{"compound": "cubic Sr2TiSnO6", "space_group": "Fm-3m", "method": "rigid-ion Morse (force field)", "remark": "doubtful: the cell and its end members may not have kept one structure", "energy of mixing from SrTiO3 and SrSnO3 in the Pm-3m structure [meV/atom]": -2.790}